At the r2SCAN level, MgTiNiPt in F-43m shows a volume-normalized absorption cross section of a small nanosphere in water (400–700 nm) of 14 μm²/μm³ and a volume-normalized absorption cross section of a small nanosphere in water (700–1350 nm) of 5.8 μm²/μm³.